crystal  symmetry  system  measured  method  remark  result
YCu2Al5  Immm  -  -  r2SCAN  -  compression modulus 102 GPa
tetragonal germanium disulfide  #82  -  GeS2 (amorphous): optical gap 3.15 eV  r2SCAN+rVV10  -  calculated band gap E_g 2.91 eV
tetragonal Y₁₉Ir₄In₁₇  #83  -  -  r2SCAN  the magnetic order is undecided  net magnetization 0.03 μ_B/atom
cubic VNi₁₂Si₃  #229  carbon interstitial defect  -  PBEsol  -  binding energy of an extra carbon atom to the host lattice -1.83 eV; volume occupied by a single inserted C atom 9.3 Å3; change in total cell magnetisation on addition of one carbon atom 0.00 Bohr magnetons
Ca2Gd4Al7Si3O23N  C2  site: Gd4  -  PBEsol, at the excited state's structure  -  depth of the Ce³⁺ 5d level below the conduction band minimum 0.85 eV
triclinic FeW₄(N₂)₂(N₃)₂₂Br  #1  -  -  HSE06  -  calculated smallest direct gap 0.54 eV
SiCl2  Cmcm  (310) surface  -  r2SCAN+rVV10  perhaps lowered by a distortion  surface energy γ 0.07 J m⁻²
rhombohedral Sn₅Se₈  #166  -  -  r2SCAN+rVV10  -  modulus of rigidity 20 GPa; modulus of elasticity 50 GPa
Ba2PbB6O12  R-3  -  -  r2SCAN  -  volume per atom 13.4 Å3/atom
rhombohedral Tc₃C₂  #166  -  -  r2SCAN  -  modulus of rigidity 243 GPa; modulus of elasticity 596 GPa
orthorhombic Hf₃Ge₂As₄  #62  -  -  r2SCAN+rVV10  -  modulus of rigidity 85 GPa; modulus of elasticity 207 GPa
Ca4YSbTe4  I4/m  -  -  r2SCAN+rVV10  -  volume per atom 31.5 Å3/atom